First-principles data

Q: What does transition-state theory on r²SCAN+rVV10 give for the reaction HfCp(NMe2)3 → HfCp(NMe2)3* (between the inhibitors; HfCp(NMe2)3 = (cyclopentadienyl)tris(dimethylamido)hafnium) at a full inhibitor layer of 1,3-dimethylimidazol-2-ylidene (bound by IMe + H* → C5H9N2*; 0.8 per nm²) on amorphous HfO₂ with 6.7 OH/nm² (1.19 nm² supercell, gas pressure 10 Pa) (remark: not checked against measurements; from a constrained structure, not a true saddle; one patch of a glass that a learned potential made; the product can fall back, so it assumes a further step that takes 1 s; the top may be a constrained point on the way into the layer; with estimated vibrations)?
A: The log10 of the net rate per site in s⁻¹, ignoring competing reactions (150 °C) is 3.1, the log10 of the net rate per site in s⁻¹, ignoring competing reactions (250 °C) is -1.1 and the log10 of the net rate per site in s⁻¹, ignoring competing reactions (350 °C) is -4.0.